Relaxed structures from a DFT study of Ga on In's site at the In core of the 30° Shockley partial in InP (F-43m)

They can include metastable forms and reference structures, such as a clean host or a free molecule. Learned potentials proposed many of the starting structures, and made any amorphous part.

The defect in the dipole's cell (GaIn287P288), relaxed in r2SCAN:
576
Lattice="22.3452 -20.4671 0.9988 21.172 20.4671 -0.9253 0 0 16.707" pbc="T T T"
P 13.002 9.791 -0.405
In 27.55 7.216 -0.255
P 27.515 9.774 -0.256
In 15.433 10.631 -0.275
In 29.911 10.642 -0.34
P 17.895 6.386 -0.227
P 25.143 6.371 -0.195
In 20.314 7.225 -0.192
P 20.284 9.781 -0.206
In 22.698 10.628 -0.202
P 15.466 13.193 -0.248
P 22.699 13.185 -0.162
In 17.89 14.043 -0.171
In 25.105 14.036 -0.197
In 25.218 3.815 -0.135
P 17.965 16.601 -0.076
P 25.13 16.592 -0.113
In 20.388 17.471 -0.055
In 15.86 0.441 0.034
In 22.94 0.408 0.023
P 13.522 -0.48 0.14
In 27.983 -2.998 0.234
In 13.549 -3.036 0.294
P 30.528 -7.228 0.392
P 32.975 -3.74 0.369
In 11.178 -6.569 0.486
In 32.948 -6.319 0.484
P 11.227 -4.053 0.496
P 8.737 -7.283 0.622
In 6.346 -3.003 0.74
In 35.417 -2.924 0.849
P 6.393 -0.439 0.874
In 4.059 0.474 0.996
P 42.964 -0.438 1.102
In 40.57 0.428 1.167
P 4.406 3.01 1.246
P 35.622 -0.391 1.278
In 6.859 3.837 1.306
P 6.92 6.393 1.422
In 35.93 3.888 1.518
P 9.976 -0.637 1.633
P 35.977 6.441 1.558
In 9.358 7.208 1.617
P 11.892 2.923 1.719
P 33.525 3.129 1.689
In 31.148 7.285 1.703
P 31.135 9.832 1.731
In 11.791 10.675 1.665
In 14.303 3.827 1.844
P 14.243 6.384 1.764
P 28.764 6.384 1.827
P 16.653 9.786 1.825
In 26.313 10.625 1.84
In 28.826 3.822 1.888
P 21.525 6.374 1.904
In 16.669 7.228 1.852
In 23.937 7.221 1.893
P 23.904 9.778 1.884
In 19.074 10.632 1.881
P 19.092 13.191 1.921
P 26.305 13.183 1.877
In 21.506 14.045 1.936
P 31.264 -0.453 1.979
P 19.184 2.97 1.953
P 26.427 2.964 1.956
In 21.597 3.818 1.968
P 21.567 16.603 2.03
In 23.977 17.471 2.002
P 24.174 -0.451 2.108
In 12.245 0.411 2.143
In 19.349 0.42 2.132
In 26.574 0.409 2.07
In 21.936 -16.615 2.25
P 24.371 -10.599 2.249
P 16.946 -0.429 2.184
P 19.531 -17.479 2.299
P 22.006 -14.058 2.336
In 24.405 -13.171 2.316
In 22.009 -6.434 2.319
P 21.936 -3.871 2.251
In 17.102 -2.982 2.299
In 24.341 -3.003 2.267
In 33.509 0.661 2.332
In 17.209 -13.189 2.395
P 17.237 -10.635 2.415
In 19.655 -9.793 2.354
In 26.823 -9.804 2.391
P 19.586 -7.24 2.356
P 26.853 -7.248 2.385
In 14.754 -6.406 2.448
P 14.708 -3.848 2.409
P 29.229 -3.841 2.356
In 31.65 -2.951 2.392
In 29.275 -6.397 2.459
In 9.963 -3.103 2.479
P 31.722 -10.684 2.561
In 12.381 -9.821 2.567
P 12.358 -7.27 2.61
P 34.162 -7.218 2.6
In 7.533 -6.435 2.718
In 36.597 -6.398 2.828
P 7.559 -3.882 2.779
In 7.825 0.433 2.804
P 36.658 -3.838 2.919
In 39.106 -3.007 3.018
P 2.976 -0.436 3.103
P 39.372 -0.458 3.237
In 0.587 0.44 3.162
In 36.981 0.375 3.35
P 8.134 2.933 3.378
P 37.1 2.959 3.572
In 10.592 3.728 3.746
P 10.582 6.312 3.729
In 34.779 7.269 3.663
In 32.382 3.987 3.805
P 32.349 6.516 3.795
In 13 7.215 3.834
P 13.002 9.788 3.773
In 29.928 10.657 3.832
In 27.558 7.234 3.917
P 27.527 9.791 3.919
In 15.429 10.637 3.903
P 15.455 13.201 3.929
P 15.526 2.97 3.97
P 30.037 2.967 3.963
In 17.955 3.814 4.026
In 25.218 3.819 4.037
P 17.888 6.372 3.952
P 25.152 6.376 3.978
In 20.308 7.221 3.987
P 20.286 9.779 3.971
In 22.701 10.632 3.976
P 22.715 13.193 4.014
In 17.88 14.042 4.011
In 25.125 14.052 3.979
In 30.123 0.387 4.107
P 22.815 2.965 4.063
P 17.945 16.6 4.113
P 25.191 16.615 4.062
In 20.365 17.466 4.127
P 20.585 -0.453 4.202
P 27.732 -0.452 4.197
In 15.661 0.425 4.236
In 22.976 0.413 4.187
P 23.131 -17.469 4.336
In 25.544 -16.589 4.332
In 20.728 -3.009 4.335
In 18.318 -16.628 4.397
P 25.614 -14.026 4.414
In 20.797 -13.209 4.43
In 23.226 -9.799 4.416
P 23.21 -7.244 4.435
In 18.381 -6.398 4.448
P 18.32 -3.844 4.378
P 25.564 -3.847 4.378
In 27.983 -2.995 4.419
P 13.221 -0.435 4.369
P 18.39 -14.065 4.473
In 28.045 -13.201 4.496
P 20.816 -10.65 4.462
P 28.062 -10.64 4.497
In 16.022 -9.801 4.516
P 15.979 -7.249 4.517
In 25.628 -6.402 4.462
P 32.989 -3.73 4.542
In 13.476 -2.987 4.476
P 13.617 -10.654 4.618
In 30.498 -9.794 4.621
P 30.529 -7.222 4.567
In 11.115 -6.36 4.672
In 32.95 -6.313 4.658
P 11.058 -3.768 4.69
P 8.733 -7.256 4.797
In 6.433 -2.994 4.909
In 35.456 -2.97 5.02
P 6.736 -0.433 4.998
In 4.291 0.44 5.135
In 33.595 0.653 5.131
P 42.884 -0.441 5.292
In 40.493 0.428 5.372
P 4.439 2.998 5.405
P 35.842 -0.471 5.483
In 6.88 3.824 5.461
P 6.926 6.386 5.581
In 35.954 3.894 5.678
P 35.979 6.444 5.741
In 9.358 7.211 5.784
In 11.785 10.676 5.837
P 11.839 2.888 5.926
P 33.566 3.104 5.863
P 14.228 6.361 5.946
In 31.142 7.297 5.901
P 31.134 9.841 5.911
In 14.273 3.796 6.033
In 28.816 3.83 6.03
P 28.759 6.391 6
In 16.657 7.215 6.027
P 16.647 9.777 5.998
In 26.313 10.62 6.017
P 19.193 2.968 6.125
P 26.419 2.969 6.13
In 21.604 3.818 6.143
P 21.528 6.373 6.078
In 23.94 7.219 6.066
P 23.904 9.775 6.06
In 19.07 10.626 6.056
P 19.094 13.185 6.092
P 26.3 13.175 6.059
In 21.509 14.045 6.107
P 31.471 -0.382 6.181
P 21.575 16.605 6.194
In 23.984 17.483 6.158
P 16.969 -0.439 6.28
P 24.149 -0.447 6.301
In 19.367 0.416 6.264
In 26.539 0.415 6.272
In 21.921 -16.614 6.43
P 21.927 -3.843 6.448
P 19.513 -17.48 6.476
P 22 -14.057 6.514
In 24.411 -13.192 6.515
P 24.438 -10.635 6.527
P 19.583 -7.238 6.543
In 21.995 -6.398 6.521
P 14.712 -3.859 6.534
P 29.26 -3.815 6.53
In 17.104 -2.991 6.454
In 24.339 -2.997 6.452
In 17.209 -13.19 6.575
P 17.208 -10.636 6.611
In 19.616 -9.793 6.556
In 26.862 -9.796 6.592
P 26.866 -7.236 6.562
In 14.761 -6.415 6.604
In 29.289 -6.377 6.636
In 31.682 -2.906 6.569
In 12.103 0.404 6.565
P 31.715 -10.682 6.729
In 12.384 -9.827 6.699
P 12.362 -7.277 6.698
P 34.158 -7.218 6.776
In 7.527 -6.45 6.907
In 9.927 -3.102 6.919
In 36.593 -6.402 7.018
P 7.527 -3.902 6.999
P 36.646 -3.845 7.127
In 39.085 -2.993 7.208
P 3.009 -0.42 7.191
In 7.681 0.452 7.232
In 0.611 0.438 7.279
P 39.312 -0.441 7.462
In 36.92 0.453 7.605
P 8.086 2.972 7.58
P 9.931 -0.627 7.743
P 37.1 3.008 7.762
In 34.763 7.28 7.841
In 10.558 3.749 7.942
P 10.569 6.328 7.907
P 12.996 9.792 7.948
In 32.366 3.902 7.954
P 32.354 6.457 7.962
In 12.992 7.219 8.011
In 29.915 10.642 8.014
P 15.556 2.974 8.142
P 30 3.001 8.129
P 17.896 6.384 8.126
In 27.552 7.218 8.098
P 20.285 9.781 8.147
P 27.518 9.775 8.098
In 15.428 10.631 8.079
P 15.465 13.192 8.105
In 30.179 0.453 8.211
P 22.813 2.965 8.244
In 17.971 3.831 8.197
In 25.22 3.817 8.218
P 25.145 6.373 8.158
In 20.315 7.225 8.162
In 22.699 10.627 8.152
P 22.699 13.185 8.192
In 17.89 14.042 8.183
In 25.105 14.036 8.156
P 25.13 16.593 8.24
P 27.785 -0.435 8.343
P 17.965 16.6 8.277
In 20.388 17.471 8.299
P 20.536 -0.436 8.393
In 15.861 0.44 8.387
In 22.941 0.412 8.377
P 23.138 -17.472 8.502
In 25.558 -16.606 8.499
In 20.704 -2.988 8.524
P 13.523 -0.481 8.494
In 18.33 -16.619 8.583
P 25.626 -14.048 8.599
In 20.8 -13.206 8.611
P 20.821 -10.647 8.64
In 23.234 -9.798 8.636
P 23.217 -7.242 8.613
In 18.365 -6.391 8.629
In 25.635 -6.394 8.638
P 18.296 -3.834 8.56
P 25.578 -3.838 8.552
In 13.551 -3.037 8.648
In 27.998 -2.979 8.588
P 18.394 -14.059 8.654
In 28.056 -13.217 8.667
P 28.083 -10.653 8.691
In 15.989 -9.796 8.705
P 15.957 -7.239 8.701
P 30.528 -7.227 8.745
P 32.976 -3.74 8.722
P 13.579 -10.63 8.801
In 30.51 -9.8 8.804
In 11.18 -6.57 8.839
In 32.948 -6.32 8.837
P 11.228 -4.052 8.849
P 8.739 -7.283 8.975
In 6.346 -3.001 9.094
In 35.416 -2.927 9.203
P 6.392 -0.436 9.228
In 4.059 0.48 9.351
P 42.965 -0.438 9.456
In 40.569 0.425 9.522
P 35.62 -0.395 9.635
P 4.401 3.018 9.605
In 6.855 3.84 9.661
P 6.914 6.396 9.778
In 35.927 3.886 9.873
P 35.971 6.437 9.913
P 9.976 -0.637 9.986
P 33.522 3.127 10.044
In 9.354 7.21 9.972
In 11.784 10.674 10.021
P 11.891 2.923 10.071
P 14.243 6.384 10.116
In 31.149 7.286 10.058
P 31.138 9.833 10.087
In 14.302 3.827 10.197
In 28.828 3.825 10.242
P 28.765 6.386 10.181
In 16.669 7.227 10.204
In 23.938 7.221 10.247
P 16.651 9.785 10.177
P 23.905 9.778 10.237
In 19.073 10.632 10.234
In 26.314 10.625 10.193
P 26.306 13.183 10.23
P 31.264 -0.453 10.332
P 19.185 2.97 10.308
P 26.428 2.968 10.311
In 21.598 3.819 10.322
P 21.525 6.374 10.257
P 19.092 13.19 10.274
In 21.506 14.045 10.29
In 26.576 0.414 10.425
P 21.567 16.603 10.384
In 23.977 17.47 10.355
P 16.947 -0.429 10.539
P 24.176 -0.443 10.463
In 12.245 0.411 10.496
In 19.35 0.419 10.49
In 21.935 -16.617 10.605
P 21.931 -3.841 10.617
In 24.343 -2.994 10.624
P 19.53 -17.483 10.653
P 22.006 -14.06 10.69
In 24.419 -13.203 10.699
P 24.437 -10.645 10.746
In 19.614 -9.794 10.73
P 19.585 -7.239 10.712
P 26.856 -7.247 10.738
In 21.997 -6.396 10.694
P 29.233 -3.838 10.71
In 17.105 -2.983 10.654
In 31.653 -2.95 10.748
In 33.509 0.66 10.687
In 17.202 -13.193 10.752
P 17.207 -10.639 10.781
In 26.859 -9.806 10.774
In 14.755 -6.407 10.803
In 29.277 -6.395 10.814
P 14.711 -3.849 10.763
In 9.963 -3.103 10.832
P 31.712 -10.682 10.921
In 12.385 -9.821 10.925
P 12.359 -7.27 10.964
P 34.161 -7.218 10.954
In 7.534 -6.435 11.071
P 7.559 -3.883 11.131
In 36.596 -6.398 11.182
In 7.825 0.433 11.158
P 36.658 -3.839 11.274
In 39.105 -3.007 11.372
P 2.976 -0.436 11.456
In 0.587 0.439 11.517
P 39.372 -0.458 11.592
In 36.981 0.374 11.704
P 8.135 2.933 11.73
P 37.1 2.959 11.926
In 34.779 7.269 12.02
In 10.592 3.728 12.098
P 10.583 6.312 12.081
P 13.002 9.788 12.126
In 32.382 3.986 12.161
P 32.349 6.516 12.15
In 13 7.215 12.187
In 29.929 10.657 12.186
P 15.526 2.97 12.323
P 30.037 2.967 12.318
P 17.888 6.372 12.305
P 25.152 6.377 12.333
In 20.308 7.221 12.34
In 27.558 7.234 12.271
P 20.286 9.779 12.323
P 27.527 9.792 12.273
In 15.429 10.637 12.255
In 22.701 10.632 12.328
P 15.455 13.2 12.283
In 25.125 14.051 12.332
P 22.815 2.966 12.418
In 17.955 3.815 12.38
In 25.218 3.819 12.392
P 22.715 13.192 12.367
In 17.88 14.042 12.364
P 25.191 16.614 12.415
In 22.975 0.413 12.543
In 30.123 0.387 12.46
P 17.944 16.6 12.467
In 20.364 17.466 12.48
P 20.584 -0.452 12.564
P 27.732 -0.453 12.551
In 15.661 0.425 12.589
P 23.131 -17.469 12.692
In 18.318 -16.628 12.75
In 25.545 -16.591 12.704
P 18.32 -3.843 12.736
P 25.564 -3.847 12.731
In 20.728 -3.007 12.71
P 13.221 -0.436 12.722
P 18.39 -14.065 12.827
P 25.614 -14.029 12.807
In 20.797 -13.209 12.784
P 20.815 -10.65 12.817
P 23.21 -7.245 12.791
In 18.382 -6.397 12.805
In 25.628 -6.402 12.815
In 13.476 -2.987 12.829
In 27.983 -2.995 12.772
In 28.045 -13.202 12.859
P 28.061 -10.641 12.89
In 16.023 -9.801 12.891
In 23.226 -9.8 12.851
P 15.979 -7.249 12.875
P 30.529 -7.223 12.922
P 32.989 -3.729 12.897
P 13.618 -10.654 12.981
In 30.497 -9.795 12.991
In 11.115 -6.36 13.026
In 32.95 -6.313 13.013
P 11.058 -3.768 13.043
P 8.733 -7.256 13.151
In 6.434 -2.997 13.261
In 35.457 -2.968 13.375
P 6.739 -0.436 13.352
In 4.293 0.433 13.49
In 33.595 0.654 13.486
P 42.884 -0.441 13.646
In 40.494 0.431 13.726
P 35.843 -0.469 13.839
P 4.445 2.988 13.765
In 6.884 3.821 13.817
P 6.932 6.382 13.937
In 35.957 3.897 14.032
P 35.986 6.447 14.096
In 9.363 7.208 14.14
P 33.569 3.105 14.217
In 11.79 10.676 14.193
P 11.84 2.887 14.279
P 14.229 6.361 14.298
In 31.141 7.296 14.256
P 31.132 9.84 14.267
In 14.273 3.796 14.386
In 28.814 3.828 14.384
P 21.527 6.373 14.432
P 28.758 6.389 14.354
In 16.657 7.216 14.38
In 23.939 7.219 14.42
P 16.648 9.777 14.351
P 23.903 9.775 14.413
In 19.071 10.626 14.409
In 26.312 10.619 14.37
P 19.095 13.185 14.446
P 26.299 13.175 14.413
P 31.47 -0.382 14.535
P 19.191 2.97 14.48
P 26.417 2.965 14.485
In 21.603 3.818 14.497
In 21.509 14.045 14.461
P 21.575 16.604 14.547
In 23.984 17.48 14.512
P 16.968 -0.438 14.635
In 19.365 0.419 14.622
In 26.536 0.41 14.626
P 24.146 -0.455 14.656
P 19.514 -17.476 14.83
In 21.923 -16.611 14.785
P 21.932 -3.873 14.814
In 17.102 -2.99 14.809
In 24.336 -3.006 14.808
P 22.001 -14.053 14.867
In 17.216 -13.186 14.931
In 24.399 -13.161 14.898
In 19.655 -9.792 14.932
P 19.584 -7.239 14.899
P 26.863 -7.237 14.915
In 22.007 -6.436 14.897
P 14.71 -3.858 14.889
P 29.257 -3.818 14.883
In 31.68 -2.907 14.924
In 12.103 0.403 14.918
P 17.238 -10.632 14.978
P 24.372 -10.591 15.023
In 26.827 -9.795 14.975
In 14.759 -6.413 14.96
In 29.288 -6.379 14.991
P 31.723 -10.685 15.089
In 12.381 -9.827 15.058
P 12.361 -7.277 15.053
P 34.159 -7.217 15.13
In 7.527 -6.451 15.26
In 9.927 -3.102 15.272
In 36.594 -6.401 15.371
P 7.527 -3.903 15.353
P 36.647 -3.844 15.481
P 3.007 -0.424 15.544
In 39.085 -2.993 15.561
In 0.611 0.438 15.632
In 7.682 0.45 15.585
P 39.313 -0.441 15.815
P 8.09 2.968 15.934
In 36.924 0.46 15.959
P 9.932 -0.628 16.097
P 37.111 3.018 16.116
In 34.764 7.28 16.195
In 10.561 3.747 16.296
In 32.364 3.9 16.307
P 10.574 6.325 16.261
P 32.355 6.455 16.315
In 12.996 7.219 16.364
P 15.555 2.975 16.496
P 29.998 2.994 16.482
In 30.171 0.444 16.565
P 22.812 2.962 16.598
In 17.97 3.833 16.551
P 20.536 -0.443 16.746
P 27.777 -0.45 16.697
P 23.139 -17.473 16.856
In 18.342 -16.6 16.937
In 25.559 -16.609 16.852
P 25.562 -3.871 16.906
P 18.295 -3.835 16.913
In 20.706 -2.996 16.877
P 25.631 -14.052 16.953
P 18.42 -14.034 17.007
In 20.83 -13.167 16.964
In 28.059 -13.219 17.021
P 28.087 -10.656 17.045
P 20.963 -10.596 16.992
Ga 23.231 -9.797 16.987
P 23.217 -7.394 16.968
In 18.364 -6.391 16.982
In 25.609 -6.435 16.991
In 15.996 -9.796 17.059
P 15.956 -7.239 17.054
P 13.584 -10.629 17.154
In 30.513 -9.8 17.159
